{"formula": "In5Ga3Te3Se5", "sg": "P1", "case": "V(Te)^0 (site 3 of 3), 32-site supercell, all Δμ = 0 relative to the elemental phases", "xc": "r²SCAN+D4", "formation energy [eV]": 2.12}
{"formula": "SrAu3Sn3", "sg": "Pmmn", "case": "V(Au)^0 (6-fold site), 28-site supercell, all Δμ = 0 relative to the elemental phases", "xc": "r2SCAN", "formation energy [eV]": 0.66}
{"formula": "Pb2SnSe2Te", "sg": "P-3m1", "case": "neutral Pb vacancy, 24-atom cell, from the pure elements", "xc": "SOGGA", "remark": "doubtful: it includes the strain energy of another functional's geometry", "formation energy [eV]": 1.52}
{"formula": "Al3BP2As2", "sg": "R3m", "case": "neutral As-on-P antisite (site 1 of 2), 32-atom cell, from the pure elements", "xc": "PBEsol", "formation energy [eV]": 0.42}
{"formula": "Ca5Cu2Cd", "sg": "I4/mcm", "case": "V(Cu)^0, 32-site supercell, all Δμ = 0 relative to the elemental phases", "xc": "r²SCAN+D3(BJ)-ATM+SOC", "remark": "doubtful: it includes the strain energy of another functional's geometry", "formation energy [eV]": 0.64}
{"formula": "Bi3PS3", "sg": "P21/m", "case": "neutral P vacancy, 28-atom cell, from the pure elements", "xc": "r2SCAN", "formation energy [eV]": 1.39}
{"formula": "BaCaBiBr", "sg": "R-3m", "case": "Ca(Bi)^0, 32-site supercell, all Δμ = 0 relative to the elemental phases", "xc": "WC", "remark": "doubtful: it includes the strain energy of another functional's geometry", "formation energy [eV]": 5.73}
{"formula": "CaFe2Al3", "sg": "Cmcm", "case": "N(i)^0, 24-site supercell, all Δμ = 0 relative to the elemental phases", "xc": "PBEsol", "formation energy [eV]": -1.50}
{"formula": "Na2LiIrCl6", "sg": "R3", "case": "H(i)^0, 40-site supercell, all Δμ = 0 relative to the elemental phases", "xc": "PET-OMat-S (machine-learned potential)", "formation energy [eV]": 0.67}
{"formula": "La2CuZn4Al3", "sg": "P-4m2", "case": "neutral Zn vacancy (site 3 of 3), 30-atom cell, from the pure elements", "xc": "r2SCAN", "formation energy [eV]": 1.42}
{"formula": "In8N3As5", "sg": "Pmm2", "case": "In(As)^0 (site 2 of 3), 32-site supercell, all Δμ = 0 relative to the elemental phases", "xc": "r2SCAN", "formation energy [eV]": 1.98}
{"formula": "Fe2Pt3Ni3", "sg": "F222", "case": "V(Pt)^0 (next to 4 Fe, 6 Ni and 2 Pt), 32-site supercell, all Δμ = 0 relative to the elemental phases", "xc": "PET-OMat-S (machine-learned potential)", "formation energy [eV]": 2.10}